HSE06 run on 1T-PtTe₂ finished: density of states within about 0.2 eV of the Fermi energy = 0.300 states/eV per atom, average v_F = 5.523 10⁵ m/s